First-principles data

- amorphous SiO2 with 4.1 OH per nm², tetrakis(dimethylamido)molybdenum adsorbed, 1.45 nm² cell, gas at 10 Pa: transition-state theory on rev-vdW-DF2//r2SCAN+rVV10 (remark: not checked against measurements; one patch of a glass that a learned potential made; the slab has a lower form) log10(θ) at adsorption-desorption equilibrium for the intact molecule, 250 °C, reactions ignored -4.0
- clean W(110), MoCl5 adsorbed on a full inhibitor layer of N,N-dimethylaniline (bound by PhNMe2 → C8H10N* + ½ H2; 2.0 per nm²), 10 Pa gas pressure, 1.48 nm² cell: transition-state theory on optB88-vdW//r2SCAN+rVV10 (remark: not checked against measurements; the adsorbed precursor is ionized, so this holds only at about one per cell; with estimated vibrations) log10(θ) at adsorption-desorption equilibrium for the intact molecule, 400 °C, reactions ignored 0.0
- a-HfO2 with an OH site density of 6.7 sites/nm², tetrakis(dimethylamido)hafnium adsorbed on a full inhibitor layer of hexamethyldisilazane (bound by SiMe3(NHSiMe3) + H* → SiC3H9* + SiC3H11N; 2.5 per nm²), 10 Pa gas pressure, 1.19 nm² cell: transition-state theory on rev-vdW-DF2//r2SCAN+rVV10 (remark: not checked against measurements; one patch of a glass that a learned potential made; with estimated vibrations) log10(θ) at adsorption-desorption equilibrium for the intact molecule, 250 °C, reactions ignored -9.5
- clean Ru(0001), methoxo(methyl)bis(methylcyclopentadienyl)hafnium adsorbed on a full inhibitor layer of bis(dimethylamino)dimethylsilane (bound by SiMe2(NMe2)2 → SiC6H17N2* + ½ H2; 1.9 per nm²), less one molecule per cell,, 10 Pa gas pressure, 1.57 nm² cell: transition-state theory on optB88-vdW//r2SCAN+rVV10 (remark: not checked against measurements; with estimated vibrations) log10(θ) at adsorption-desorption equilibrium for the intact molecule, 250 °C, reactions ignored -3.4
- amorphous Si3N4 film surface with NH2 and NH site densities of 4.3 and 4.3 nm⁻², respectively, (cyclopentadienyl)tris(dimethylamido)hafnium adsorbed on a full inhibitor layer of butanal (bound by butanal → C4H8O*; 0.9 per nm²), 10 Pa gas pressure, 1.16 nm² cell: transition-state theory on optB88-vdW//r2SCAN+rVV10 (remark: not checked against measurements; one patch of a glass that a learned potential made; the slab has a lower form; with estimated vibrations) log10(θ) at adsorption-desorption equilibrium for the intact molecule, 250 °C, reactions ignored -2.8
- bare TiN(100) surface, tetrakis(dimethylamido)zirconium adsorbed on a full inhibitor layer of acetic acid (bound by AcOH → C2H3O2* + ½ H2; 5.6 per nm²), 10 Pa gas pressure, 1.78 nm² cell: transition-state theory on rev-vdW-DF2//r2SCAN+rVV10 (remark: not checked against measurements; its electronic state is in doubt; with estimated vibrations) log10(θ) at adsorption-desorption equilibrium for the intact molecule, 250 °C, reactions ignored -12.8
- clean Cu(111), RuO4 adsorbed on a full inhibitor layer of butylamine (bound by BuNH2 → C4H10N* + ½ H2; 6.1 per nm²), 10 Pa gas pressure, 1.48 nm² cell: transition-state theory on optB88-vdW//r2SCAN+rVV10 (remark: not checked against measurements; it binds more strongly between the inhibitors; the adsorbed precursor is ionized, so this holds only at about one per cell; with estimated vibrations) log10(θ) at adsorption-desorption equilibrium for the intact molecule, 250 °C, reactions ignored -4.1
- a-Al2O3 with an OH site density of 7.2 sites/nm², C6H6 adsorbed, 10 Pa gas pressure, 1.11 nm² cell: transition-state theory on HSE06-D3(BJ)//r2SCAN+rVV10 (remark: not checked against measurements; includes a surface proton's move; one patch of a glass that a learned potential made; the slab has a lower form) log10(θ) at adsorption-desorption equilibrium for the intact molecule, 250 °C, reactions ignored -4.1
- wurtzite-structure (B4) CoO(0001) with 5.7 bridging OH per nm², standing in for the native oxide of cobalt, bis(ethylcyclopentadienyl)ruthenium adsorbed on a full inhibitor layer of acetic acid (bound by AcOH + OH* → C2H3O2* + H2O; 5.7 per nm²), less one molecule per cell,, 10 Pa gas pressure, 1.40 nm² cell: transition-state theory on optB88-vdW//r2SCAN+rVV10 (remark: not checked against measurements; this method nearly closes the oxide's gap; with estimated vibrations) log10(θ) at adsorption-desorption equilibrium for the intact molecule, 250 °C, reactions ignored -5.6
- Cu2O(100) with 5.6×10¹⁴ cm⁻² bridging OH (copper native oxide model), tricarbonyl(trimethylenemethane)ruthenium adsorbed on a full inhibitor layer of ethanol (bound by EtOH + OH* → C2H5O* + H2O; 5.6 per nm²), less one molecule per cell,, 10 Pa gas pressure, 1.43 nm² cell: transition-state theory on rev-vdW-DF2//r2SCAN+rVV10 (remark: not checked against measurements; with estimated vibrations) log10(θ) at adsorption-desorption equilibrium for the intact molecule, 250 °C, reactions ignored -9.2
- OH-terminated a-MoO3 (4.1 OH/nm²) as a model for molybdenum native oxide, H2O adsorbed on a full inhibitor layer of (dimethylamino)trimethylsilane (bound by SiMe3(NMe2) + H* → SiC3H9* + C2H7N; 2.7 per nm²), 10 Pa gas pressure, 1.46 nm² cell: transition-state theory on r2SCAN+rVV10 (remark: this method missed its lab check on layers' densities and losses; one patch of a glass that a learned potential made) log10(θ) at adsorption-desorption equilibrium for the intact molecule, 250 °C, reactions ignored -7.8